IrNi3Si8 (#123) by DFT-PBEsol -> formation enthalpy -0.5 eV atom⁻¹